Q: What does HSE06 give for the boron-platinum pair (B_Si–Pt_Si) in Si (charge 0, spin 1/2, about C3v symmetry, nucleus: Pt with 1 B at 2.16 Å and 3 Si at 2.38 Å, part of the defect, 2.16 Å from the atom with the most spin) (remark: transition-metal guests' couplings missed their lab check)?
A: The smallest-magnitude principal value of the ¹⁹⁵Pt hyperfine tensor is 1170 MHz, the principal component of A(¹⁹⁵Pt) with the middle absolute value is 1170 MHz, the ¹⁹⁵Pt hyperfine A-tensor eigenvalue of greatest magnitude is 1974 MHz and the core-polarization part of the isotropic ¹⁹⁵Pt hyperfine coupling is 21.7 MHz.

Q: What does HSE06 give for Pt on Si's site in α-quartz SiO2 [P3221] (charge +1, spin 1/2, about C2 symmetry, nucleus: Pt with 4 O at 1.83 to 1.89 Å, part of the defect and with the most spin) (remark: transition-metal guests' couplings missed their lab check; the ground state is unsure; much of the isotropic part may be the PAW potential's error; the orbital term is left out, and may be large)?
A: The smallest-magnitude principal value of the ¹⁹⁵Pt hyperfine tensor is -889 MHz, the principal component of A(¹⁹⁵Pt) with the middle absolute value is -900 MHz, the ¹⁹⁵Pt hyperfine A-tensor eigenvalue of greatest magnitude is -1063 MHz and the core-polarization part of the isotropic ¹⁹⁵Pt hyperfine coupling is -762 MHz.